Calculations on iron incorporated on the indium sublattice in bixbyite In$_2$O$_3$ (Ia$\bar{3}$) (charge 0, spin 5/2, on the In site with 6 O at a mean 2.19 Å, about C2 symmetry, nucleus: In with 6 O at 2.17 to 2.21 Å, 3.8 Å from the atom with the most spin, mean of 2 alike) with DD-PBE0 on HSE06 geometries (remark: the isotropic part lacks core polarization) yield a ¹¹⁵In isotropic hyperfine constant of 3.32 MHz and a b(¹¹⁵In) (A∥ = a + 2b) of 0.64 MHz. With r²SCAN on HSE06 geometries, we obtain for nitrogen incorporated on the oxygen sublattice neighboring an oxygen monovacancy in InGaZnO$_4$ (P2/m) (Ga and Zn ordered in rows, charge 0, spin 1/2, on the O site with 2 Ga and 2 Zn at a mean 1.99 Å and the O site with 2 Ga and 2 Zn at a mean 2.03 Å, about C1 symmetry, nucleus: In with 6 O at 2.15 to 2.23 Å, 3.64 Å from the atom with the most spin) (remark: this charge is never the stable one; the isotropic part lacks core polarization) a ¹¹⁵In isotropic hyperfine constant of 93.4 MHz and a b(¹¹⁵In) (A∥ = a + 2b) of 2.01 MHz.